We ran r2SCAN meta-GGA on Al₂Ag₄Y in I4/mmm, no. 139 and found that its theoretical Eg is 0.00 eV. We ran r2SCAN meta-GGA on Zn₂Pt₆La₃ in Im-3m, no. 229 and found that its mean net atomic charge of La from Bader analysis is 1.44 e, its mean net atomic charge of Pt from Bader analysis is -0.83 e and its mean net atomic charge of Zn from Bader analysis is 0.38 e. We ran r²SCAN+rVV10 on C10H17N7O2 in P-1 and found that its effective mass of electrons at an angle of 13° to [1−11] is 15 m_0. We ran r2SCAN meta-GGA on SrRu2BP in I4mm and found that its absorptive part of the interband relative permittivity at 0.5 eV is 6.4, its absorptive part of the interband relative permittivity at 0.75 eV is 11, its absorptive part of the interband relative permittivity at 1 eV is 27, its absorptive part of the interband relative permittivity at 1.25 eV is 28, its absorptive part of the interband relative permittivity at 1.5 eV is 14 and its absorptive part of the interband relative permittivity at 2 eV is 12. When Pt₃Ir in R-3m, no. 166 is calculated with r2SCAN meta-GGA, the reflectivity (450 nm) is 74 %, the reflectivity (550 nm) is 77 %, the reflectivity (633 nm) is 78 % and the reflectivity (650 nm) is 78 %. We ran r2SCAN meta-GGA on Mg₃Cs₄H₁₀ in Cmce, no. 64 and found that its electron DOS mass mde is 0.94 m_0, its electron effective density of states (Nc) at 300 K is 2.3e+19 cm⁻³, its splitting between the lowest and second-lowest conduction bands is 0.35 eV, its effective mass of holes is 2.1 m_0, its mdh* is 3.7 m_0 and its valence band effective density of states Nv at 300 K is 1.8e+20 cm⁻³. We ran r2SCAN meta-GGA on Pt₉MnY₂ in P4/mmm, no. 123 and found that its Y 4d projected DOS at the Fermi level (states/eV per Y atom) is 0.30, its Mn 3d projected DOS at the Fermi level (states/eV per Mn atom) is 0.29 and its Pt 5d projected DOS at the Fermi level (states/eV per Pt atom) is 0.80. We ran r2SCAN meta-GGA on Ni2RuInB in P4/mmm and found that its per-atom electron population of the occupied Ni(3d) states is 8.8, its occupied Ni 3d band center relative to the Fermi level is -1.87 eV, its per-atom electron population of the occupied Ru(4d) states is 7.4, its occupied Ru 4d band center relative to the Fermi level is -2.64 eV, its per-atom electron population of the occupied In(5s) states is 1.1 and its occupied In 5s band center relative to the Fermi level is -6.49 eV. When CuRuY in Cmcm, no. 63 is calculated with r2SCAN meta-GGA, the absorptive part of the interband relative permittivity at 0.5 eV is 54, the absorptive part of the interband relative permittivity at 0.75 eV is 35, the absorptive part of the interband relative permittivity at 1 eV is 33, the absorptive part of the interband relative permittivity at 1.25 eV is 38, the absorptive part of the interband relative permittivity at 1.5 eV is 31 and the absorptive part of the interband relative permittivity at 2 eV is 19. We ran r2SCAN meta-GGA on recoil-free γ-ray resonance absorption by iridium-193 in Ga₃IrSr in I4mm, no. 107 and found that its iridium isomer shift referenced to metallic iridium is 0.60 mm/s and its quadrupole splitting ΔEQ of Ir is 0.00 mm/s. When RuCsH₂Cl₈ in C2/m, no. 12 is calculated with r²SCAN+rVV10, the electron effective mass along [100] is 1.8 m_0 and the effective electron mass in the b direction is 4.3 m_0. When SrCaAu2Ge2 in P-3m1 is calculated with r2SCAN meta-GGA, the bare plasma frequency ωpl is 4.25 eV, the rms Fermi velocity ⟨v_F²⟩^(1/2) is 7.21 ×10⁵ m/s, the product of resistivity and mean free path is 21.3 ×10⁻¹⁶ Ω m², the ωp,min is 2.46 eV, the maximum Drude plasma frequency is 4.90 eV and the ρ × λ (best axis) is 16.7 ×10⁻¹⁶ Ω m².